BaSrPd4As4 in C2/m, Sb substituting for As (site 1 of 2), 1 in 12; PBE; density of states within about 0.4 eV of the Fermi energy 0.455 states/eV per atom
CoCuSn2 in #164, neutral Sn antisite on the Cu site (SnCu), cell size N_atoms = 36; PBEsol; density of states within about 0.4 eV of the Fermi energy 0.582 states/eV per atom
YNi2Si2 in #139, neutral vacancy on the Y sublattice (VY), cell size N_atoms = 25; RPBE; density of states within about 0.4 eV of the Fermi energy 0.638 states/eV per atom
TaWN2 in #187, substitutional O on the N site (ON), 25% O doping; LDA; density of states within about 0.4 eV of the Fermi energy 0.323 states/eV per atom